amorphous InGaZnO4 quenched at 3 K/ps, O atom (bonded to 1 In, 1 Ga and 2 Zn; 3.55 Å from the defect) at interstitial H (charge +1; as a hydroxyl; nearest metals Zn at 2.6 Å, Ga at 2.6 Å, Zn at 2.7 Å, In at 2.8 Å and In at 3.2 Å); LAK on r2SCAN geometries (remark: such values missed their lab check; a learned potential made the glass; includes a lasting rearrangement of the glass); quadrupole coupling C_Q of ¹⁷O: 3.20 MHz